crystal, space group, system, measured, method, remark, result
Li₂FeCoP₂, P-4m2, +0.5% biaxial strain in the (001) plane, -, r2SCAN+rVV10, "doubtful: the average over energy may be far from the value at the Fermi level itself, and can even change the other way", density of states within about 0.2 eV of the Fermi level 0.217 states/eV per atom
CoPd, R-3m, -, "CoPd (phase not stated): ordered moment = 1.97 μB (for Co, neutron diffraction)", PBEsol, -, density of states within about 0.2 eV of the Fermi level 1.161 states/eV per atom; mean Fermi velocity 3.403 10⁵ m/s; spin polarisation near the Fermi level -74.64 %; largest spin moment on one atom 1.964 μB
BiSb₃SeTe₅, Imm2, +1.5% biaxial strain in the (001) plane, -, PBEsol, -, "density of states within about 0.2 eV of the Fermi level 0.573 states/eV per atom; energy relative to the unstrained cell 3.271 meV/atom; mean in-plane stress, positive in tension 1.081 GPa"
Sr₂TiMnO₆, P4/mmm, at 12 GPa, -, PBEsol, not the ground state; doubtful, density of states within about 0.2 eV of the Fermi level 0.070 states/eV per atom; spin polarisation near the Fermi level 96.88 %
Hf₄C₃N, R-3m, -0.5% biaxial strain in the (0001) plane, -, r2SCAN, -, density of states within about 0.2 eV of the Fermi level 0.143 states/eV per atom
Hf, Fm-3m, -, "Hf (P63/mmc): shear modulus = 55.8 GPa (polycrystal, 293 K), longitudinal speed of sound = 3840 m/s (polycrystal); Hf (hcp, P63/mmc): Young's modulus = 138 GPa, Poisson's ratio = 0.26", PBE, -, density of states within about 0.2 eV of the Fermi level 1.490 states/eV per atom; shear modulus (Hill average) 46.28 GPa; Young's modulus (Hill average) 120.7 GPa; energy relative to the hcp structure 73.26 meV/atom; Poisson's ratio (Hill average) 0.304; longitudinal speed of sound in a polycrystal 3.528 km/s
Hf2NbTa2C5, Imm2, +2.25% shear strain between [100] and [001], -, PBEsol, "doubtful: the k-mesh, or the interpolation on it, may be too coarse", density of states within about 0.2 eV of the Fermi level 0.309 states/eV per atom
MgGePBi, R3m, "+1.6% uniaxial strain along [1-100], other dimensions held", -, PBE, doubtful, density of states within about 0.2 eV of the Fermi level 0.248 states/eV per atom
La2TiMnO6, Fm-3m, -, -, WC, -, density of states within about 0.2 eV of the Fermi level 0.285 states/eV per atom; spin polarisation near the Fermi level -95.76 %; largest spin moment on one atom 1.215 μB
CoNi₂Fe, I-4m2, -, -, PBEsol, -, density of states within about 0.2 eV of the Fermi level 1.019 states/eV per atom; mean Fermi velocity 2.639 10⁵ m/s; spin polarisation near the Fermi level -67.01 %; largest spin moment on one atom 2.582 μB; Drude plasma energy (mean over directions) 5.763 eV; Drude plasma energy (in the basal plane) 5.721 eV
YGaPb, P-62m, -, -, AM05, doubtful, density of states within about 0.2 eV of the Fermi level 0.515 states/eV per atom
CoPdGeSi, P4mm, -, -, LDA, -, density of states within about 0.2 eV of the Fermi level 0.556 states/eV per atom; mean Fermi velocity 3.341 10⁵ m/s
Co₄HfNbSi₄, Cmmm, -, -, LDA, -, density of states within about 0.2 eV of the Fermi level 0.472 states/eV per atom
Ni₂Al, P-3m1, "+2% biaxial strain in the (11-20) plane, other dimensions held", -, vdW-DF-C09, -, density of states within about 0.2 eV of the Fermi level 0.544 states/eV per atom
TaMoS2Se2, P3m1, -0.75% biaxial strain in the (0001) plane, -, LDA, -, density of states within about 0.2 eV of the Fermi level 0.428 states/eV per atom
Ag₃AuCu₂Sn₂, Amm2, at 10 GPa, -, LAK, -, density of states within about 0.2 eV of the Fermi level 0.251 states/eV per atom
TiMoN₂, R-3m, -, -, PBEsol, -, density of states within about 0.2 eV of the Fermi level 0.534 states/eV per atom; mean Fermi velocity 5.540 10⁵ m/s
D022 niobium trialuminide, -, +0.75% shear strain between [110] and [001], -, PBEsol, -, density of states within about 0.2 eV of the Fermi level 0.133 states/eV per atom; energy relative to the unstrained cell 0.300 meV/atom; shear stress 0.821 GPa
MgSn2Cd2S5, Imm2, "+1.6% biaxial strain in the (010) plane, other dimensions held", -, LDA, -, "density of states within about 0.2 eV of the Fermi level 0.138 states/eV per atom; energy relative to the unstrained cell 5.874 meV/atom; mean in-plane stress, positive in tension 2.718 GPa"
PdPb2, I4/mcm, -, -, WC, -, density of states within about 0.2 eV of the Fermi level 0.497 states/eV per atom
TaWS₄, -, "two-dimensional crystal, +3% biaxial strain in its plane", -, LDA, -, "density of states within about 0.2 eV of the Fermi level 0.369 states/eV per atom; energy relative to the unstrained cell 28.54 meV/atom; mean in-plane stress, positive in tension 4.758 N/m"
Pb2NI, R-3m, -, -, PBE, -, density of states within about 0.2 eV of the Fermi level 0.143 states/eV per atom
SnSeTe, P3m1, -, -, r2SCAN+rVV10, -, density of states within about 0.2 eV of the Fermi level 0.367 states/eV per atom; mean Fermi velocity 5.838 10⁵ m/s
hcp platinum, P6₃/mmc, -, -, WC, -, density of states within about 0.2 eV of the Fermi level 1.721 states/eV per atom; mean Fermi velocity 3.563 10⁵ m/s